Calculations on the gas-phase reaction HfCpCl3 + Si(OH)(CH3)(OSiH3)2 → Hf(OSi(CH3)(OSiH3)2)Cl3 + CpH (second reactant: a molecular model of a silanol beside a methyl; surface modeled: a low-k organosilicate) with r²SCAN-D4//ωB97X-D3(BJ) (remark: not checked against measurements; another of the model's groups binds in the highest saddle, which may lie too low) yield an activation enthalpy at 298 K (from separated reactants, singlet path) of 33.7 kJ/mol.

With ωB97M-V//ωB97X-D3(BJ), we obtain for gaseous SnMe3(OMe) (name: methoxotrimethyltin) (remark: not checked against measurements; the ion is at best metastable) an adiabatic electron affinity of -0.35 eV and an anion vertical detachment energy of 1.32 eV.

Calculations on electron-impact ion-pair formation from gas-phase SiH2(NH2) yielding SiH2⁺ and NH2⁻ with r²SCAN-D4//ωB97X-D3(BJ) (remark: not checked against measurements) yield a thermochemical threshold energy at 0 K of 11.98 eV.

With rev-vdW-DF2, we obtain for N_S in a puckered GeS single layer without substrate (remark: a lower bound, as the guest's own compounds aren't counted; not checked against measurements) a formation energy when neutral (Ge-rich, with N from N2 gas) of 1.53 eV and a formation energy when neutral (S-rich, with N from N2 gas) of 1.99 eV.

Calculations on gaseous CuCp(CNMe) (name: (cyclopentadienyl)(methyl isocyanide)copper) with r²SCAN-D4//ωB97X-D3(BJ) (remark: not checked against measurements; the ion is at best metastable) yield an anion vertical detachment energy of 1.07 eV.

With HSE, we obtain for interstitial Cd in diamond cubic Si in Fd-3m (net spin 0 μB at charge +2 and 1 μB at charge +1) (remark: one charge is never the lowest (negative U); such values missed their lab check) a relaxation energy (charge +2, from the geometry of charge +1) of 0.01 eV, a Huang Rhys factor (charge +2, from the geometry of charge +1) of 0.34, an effective phonon energy (charge +2, along the +2/+1 configuration coordinate) of 32 meV, a relaxation energy (charge +1, from the geometry of charge +2) of 0.01 eV, a Huang Rhys factor (charge +1, from the geometry of charge +2) of 0.33 and an effective phonon energy (charge +1, along the +2/+1 configuration coordinate) of 31 meV.

With HSE, we obtain for wurtzite GaN with Sc on 12.5% of the cation sites (stress-free, one quasi-random Ga42Sc6N48 cell) a lattice constant a of 3.227 Å and a lattice constant c of 5.198 Å.

With B2GP-PLYP-D3(BJ)//ωB97X-D3(BJ), we obtain for the gas-phase dissociative electron attachment e⁻ + SiMe3(NHtBu) → SiMe2(NHtBu)⁻ + CH3 (remark: not checked against measurements) a thermochemical threshold energy at 0 K of 3.02 eV.

With r²SCAN+rVV10, we obtain for aluminum substituted on the hafnium site at the 180° domain wall on (110) in ferroelectric Pca2_1 HfO2 (with the tetragonal pattern reversed and the polar layers in register, charge -1, defect at (0, 0, 0) of the non-polar parent's cell, one defect per 73 Å² of wall) (remark: not checked against measurements; uncorrected for its images' field, which can attract the wall) a binding energy to the wall (positive if they attract) of 0.104 eV and a size of its energy difference between the two domains of 0.001 eV.

Calculations on an antiparallel bilayer of SnS2 on GaSe in AbbA BaC stacking (sites lettered from the bottom, anions in capitals, strained to a common lattice) with rev-vdW-DF2 with spin-orbit coupling (remark: not checked against measurements) yield a valence band maximum relative to the vacuum above (at 0.24 of the way from Γ to K) of -6.084 eV, a share of the valence band maximum on layer 1 from the bottom of 90 %, a share of the valence band maximum on layer 2 from the bottom of 10 %, a conduction band minimum relative to the vacuum above (at M) of -5.566 eV, a share of the conduction band minimum on layer 1 from the bottom of 3 % and a share of the conduction band minimum on layer 2 from the bottom of 97 %.

With r²SCAN + a Boltzmann size-effect model, we obtain for CaPt5 in P6/mmm (single-crystalline, (10-11) top surface, in-plane current with I ⟂ [-12-10], specularity parameter p = 0 at all surfaces) (remark: not checked against measurements; its bulk resistivity comes from a calculation that missed its lab check) a square-wire resistivity at 295 K (5 nm wide) of 44.9 μΩ cm, a square-wire resistivity at 295 K (10 nm wide) of 30.5 μΩ cm and a square-wire resistivity at 295 K (20 nm wide) of 23.5 μΩ cm.

Calculations on the reaction Al(CH3CH(CH2)CH3)(acac)* → Al(acac)* + CH3CH(CH2)CH3* on Al-terminated RuAl(100) (acac: acetylacetonate) with harmonic transition-state theory on optB88-vdW//rev-vdW-DF2 (remark: the same calculation in rev-vdW-DF2 missed its lab check on barriers) yield a log10 of the forward rate constant in s⁻¹ (200 °C) of 1.1, a log10 of the forward rate constant in s⁻¹ (300 °C) of 3.1, a log10 of the forward rate constant in s⁻¹ (400 °C) of 4.5 and a log10 of the backward rate constant in s⁻¹ (300 °C, per site at unit coverages) of 8.2.